LAK gives SnRb2Br2I2 (I4/mmm) a hole eff. mass (directional harmonic avg.) of 0.210 m_e.

WC gives HgPb5S3Te3 (P3m1) (remark: doubtful: the gap is so narrow that the bands may be inverted) a hole eff. mass (directional harmonic avg.) of 0.325 m_e.

r2SCAN gives CdCa2O3 (Immm) (remark: doubtful) a hole eff. mass (directional harmonic avg.) of 1.165 m_e.

PBEsol gives Zn2HgSnS4 (I-42m) ((001) biaxial strain, ε = -1%) a hole eff. mass (directional harmonic avg.) of 1.327 m_e, a strain-induced change in total energy of 0.806 meV per atom and a mean biaxial stress (tension positive) of -0.499 GPa.

r²SCAN+rVV10 predicts that HfZrSeO5 (Pm) (remark: doubtful) has a hole eff. mass (directional harmonic avg.) of 0.655 m_e.

GLLB-SC predicts that Pb2TiCaO6 (P4mm) ((001) biaxial strain, ε = -0.75%) has a hole eff. mass (directional harmonic avg.) of 0.838 m_e.

rev-vdW-DF2 predicts that PS3F (Pc) ((100) biaxial strain, ε = +3.6%) has a hole eff. mass (directional harmonic avg.) of 1.178 m_e, a strain-induced change in total energy of 3.475 meV per atom and a mean biaxial stress (tension positive) of 0.623 GPa.

optB88-vdW predicts that Au2BaSiSe4 (I222) has a hole eff. mass (directional harmonic avg.) of 0.420 m_e.

HSE06+D3 gives C2H6Hg (P2_1/c) (remark: doubtful) a hole eff. mass (directional harmonic avg.) of 2.338 m_e.

r2SCAN predicts that VYNO (P4/mmm) has a hole eff. mass (directional harmonic avg.) of 0.892 m_e and a largest atomic spin magnetic moment of 2.435 Bohr magnetons.

r2SCAN predicts that Pb2LiRbS3 (Cm) (remark: doubtful: it relaxed to a cell whose proportions differ from the given one's by over 8%) has a hole eff. mass (directional harmonic avg.) of 1.712 m_e, a polycrystalline shear modulus in the Voigt-Reuss-Hill approximation of 7.85 GPa, a VRH Young's modulus of 18.88 GPa, an isotropic Poisson ratio (VRH) of 0.203 and a polycrystalline longitudinal elastic wave velocity v_l of 2.099 km/s.

GLLB-SC predicts that A-type Y2O3 (uniaxial [11-20] strain of -3%) has a hole eff. mass (directional harmonic avg.) of 1.118 m_e.

LDA predicts that Ga2In4Se5S (P3m1) has a hole eff. mass (directional harmonic avg.) of 0.156 m_e.

PBEsol predicts that Al4Y3GdO12 (Pm) has a hole eff. mass (directional harmonic avg.) of 1.045 m_e and a largest atomic spin magnetic moment of 6.858 Bohr magnetons.

r²SCAN+D3(BJ) gives Sc2S3 (Fddd) (at 1 GPa) a hole eff. mass (directional harmonic avg.) of 0.457 m_e.

EV93 predicts that ZnLiKTe2 (I-4m2) (remark: doubtful) has a hole eff. mass (directional harmonic avg.) of 0.731 m_e.

TASK gives BaSrCa2P2O (I4mm) a hole eff. mass (directional harmonic avg.) of 0.446 m_e.

mBJ predicts that Mg7S5Se2 (R-3m) ((0001) biaxial strain, ε = -1.6%) has a hole eff. mass (directional harmonic avg.) of 0.587 m_e.

PBEsol gives beta-CuCNS (P6_3mc) (uniaxial [1-100] strain of -1.6%) a hole eff. mass (directional harmonic avg.) of 0.762 m_e, a strain-induced change in total energy of 0.546 meV per atom and a uniaxial stress (+ tensile, − compressive) of -0.592 GPa.

N12 predicts that Al2In3P3As2 (R3m) ((0001) biaxial strain, ε = -1.2%) has a hole eff. mass (directional harmonic avg.) of 0.198 m_e.

rVV10 gives CBr2Se4 (Pna2_1) a hole eff. mass (directional harmonic avg.) of 3.278 m_e.

r2SCAN gives Mo4Te7Se (Cm) ((100) biaxial strain, ε = -1.2%) (remark: doubtful) a hole eff. mass (directional harmonic avg.) of 0.811 m_e.

r2SCAN gives cubic perovskite MnKCl3 (-3% biaxial (111) strain at constant perpendicular cell length) (remark: doubtful) a hole eff. mass (directional harmonic avg.) of 1.125 m_e.

BLYP gives TaAlBa2O6 (Fm-3m) a hole eff. mass (directional harmonic avg.) of 1.182 m_e.

LAK gives PbCd3SeTe3 (R3m) a hole eff. mass (directional harmonic avg.) of 1.653 m_e.

LDA gives Ne (Fm-3m) (remark: doubtful) a hole eff. mass (directional harmonic avg.) of 5.558 m_e.

rev-vdW-DF2 predicts that MoWSSe3 (Pm) (uniaxial [010] strain of -0.8%) has a hole eff. mass (directional harmonic avg.) of 0.951 m_e, a strain-induced change in total energy of 0.797 meV per atom and a uniaxial stress (+ tensile, − compressive) of -1.524 GPa.

r2SCAN predicts that TlYSeTe (P-6m2) has a hole eff. mass (directional harmonic avg.) of 0.270 m_e, a polycrystalline shear modulus in the Voigt-Reuss-Hill approximation of 21.13 GPa, a VRH Young's modulus of 53.44 GPa, an elastic stiffness coefficient c11 of 65.52 GPa and an elastic stiffness coefficient c12 of 23.35 GPa.

r²SCAN+rVV10 predicts that SnSi4O9 (C2) (remark: doubtful) has a hole eff. mass (directional harmonic avg.) of 2.787 m_e.

LDA predicts that Na2CN2 (C2/m) has a hole eff. mass (directional harmonic avg.) of 2.721 m_e.

HSE06+D3(BJ) gives C3H5N3O8 (Cmc2_1) (at 8 GPa) (remark: doubtful) a hole eff. mass (directional harmonic avg.) of 3.748 m_e.

r²SCAN+rVV10 predicts that C3H3IN2O3 (P2_1/m) (remark: doubtful) has a hole eff. mass (directional harmonic avg.) of 2.037 m_e.